Simulation summary

HISS run on wurtzite AlN (P63mc), Mo on Al's site, net spin 4 μB at charge -1 and 5 μB at charge -2 finished: total mass-weighted distortion ΔQ (-1/-2) = 3.15 amu^½ Å, maximum ionic displacement between the -1 and -2 charge states = 0.29 Å
DD-r2SCAN run on 4H-SiC (P63mc), As on Si's site next to a vacancy of Si, on the quasi-cubic site of Si and the quasi-cubic site of Si, net spin 2 μB at charge -1 and 1 μB at charge -2 (remark: the spin is unsure) finished: total mass-weighted distortion ΔQ (-1/-2) = 0.75 amu^½ Å, maximum ionic displacement between the -1 and -2 charge states = 0.07 Å
DD-r2SCAN run on wurtzite ZnO, substitutional P impurity at the O site (P_O), M_tot = 1 μ_B at q = +2, M_tot = 0 μ_B at q = +1 (remark: one charge is never the lowest (negative U)) finished: total mass-weighted distortion ΔQ (+2/+1) = 5.91 amu^½ Å, maximum ionic displacement between the +2 and +1 charge states = 0.40 Å
DD-r2SCAN run on zinc-blende AlAs (F-43m, cubic), Al-on-As antisite defect (Al_As), M_tot = 3 μ_B at q = +1, M_tot = 2 μ_B at q = 0 finished: total mass-weighted distortion ΔQ (+1/0) = 2.07 amu^½ Å, maximum ionic displacement between the +1 and 0 charge states = 0.15 Å